{"compound": "Fe2NiPb", "space_group": "No. 216", "method": "GGA-PBEsol", "density of states within about 0.2 eV of the Fermi energy [states/eV per atom]": 0.723, "average band velocity magnitude at EF [10⁵ m/s]": 3.510, "spin polarisation near the Fermi level [%]": -40.21, "Voigt–Reuss–Hill shear modulus [GPa]": 35.28, "isotropic Young's modulus in the Voigt–Reuss–Hill (VRH) scheme [GPa]": 98.30, "elastic stiffness constant C11 [GPa]": 167.5}
{"compound": "Mo3N2", "space_group": "R-3c", "method": "DFT-LDA", "density of states within about 0.2 eV of the Fermi energy [states/eV per atom]": 0.577}
{"compound": "Hf2Se3Te3Ti", "space_group": "No. 156", "method": "DFT-LDA", "density of states within about 0.2 eV of the Fermi energy [states/eV per atom]": 0.302}
{"compound": "D03-ordered triiron aluminide", "system": "+2.4% biaxial strain in the (111) plane", "method": "r²SCAN", "density of states within about 0.2 eV of the Fermi energy [states/eV per atom]": 0.777, "average band velocity magnitude at EF [10⁵ m/s]": 3.366, "spin polarisation near the Fermi level [%]": -57.24, "largest local magnetic moment (spin contribution) [μ_B]": 2.701, "strain energy [meV per atom]": 10.34, "average of the two in-plane principal stresses (tension taken as positive) [GPa]": 6.332, "measured": "unstrained Fe3Al (Fm-3m): ordered moment = 2.14 μB (for Fe, Fe I site)"}
{"compound": "AlGa3N3Sb", "space_group": "No. 156", "method": "optB86b-vdW", "density of states within about 0.2 eV of the Fermi energy [states/eV per atom]": 0.154}
{"compound": "LiPSn", "space_group": "No. 186", "system": "on the lattice of LiZnP", "method": "r²SCAN", "density of states within about 0.2 eV of the Fermi energy [states/eV per atom]": 0.277}
{"compound": "CuV", "space_group": "No. 51", "system": "on the lattice of VPt", "method": "vdW-DF", "density of states within about 0.2 eV of the Fermi energy [states/eV per atom]": 1.155, "average band velocity magnitude at EF [10⁵ m/s]": 2.503}
{"compound": "BiIn4Sb3", "space_group": "No. 107", "method": "HSE", "density of states within about 0.2 eV of the Fermi energy [states/eV per atom]": 0.224}